DFT results

r²SCAN on r²SCAN+rVV10 geometries gives an I atom (bonded to Si, and to Ir of the surface) of intact adsorbed SiH2I2 on Ir(111), with a quarter layer of O in fcc hollows (2×2) (coverage 0.98 per nm²) (remark: at best metastable, as a reacted form is lower) a ground-state QTAIM charge of I of -0.13 e, a Bader charge of I with the core hole (hole charge included) of 0.14 e and a ΔN_Bader of the adsorbate (core-hole state minus ground state, overestimates charge transfer) of 0.71.
r²SCAN+rVV10//rev-vdW-DF2 gives H transfer to the surface (Si3H8* → SiH3SiHSiH3* + H*) on the Si-terminated C54-TiSi2(111) slab with a preadsorbed Si adlayer of 8.8 atoms nm⁻² (in-plane cell area 1.36 nm²) (remark: the same calculation in rev-vdW-DF2 missed its lab check on clean surfaces' barriers) a barrier height from the adsorbed reactant to the transition state of 0.81 eV, a reverse barrier referenced to the products adsorbed separately of 1.70 eV and an energy of the activated complex relative to the reactant in the gas phase of 0.34 eV.